A surface Hf atom (bonded to 6 O, and to Cl of the adsorbate; 1.8 Å below the adsorbate-free surface's top heavy atom; one of 2 alike) beside the adsorbed product of the step O-H* + ZrCl4 → O-ZrCl3* + HCl on hydroxylated (-111) surface of monoclinic HfO2 with 2.3 terminal and 2.3 bridging OH groups per nm² (coverage 0.76 per nm²) was studied in PBEsol ΔSCF on r2SCAN+rVV10 geometries (remark: its lab check passed, but had no case like this; the product may have lower forms; less sure for a transition metal in a compound), where its Hf 4f7/2 binding energy shift relative to the substrate peak equals 0.12 eV.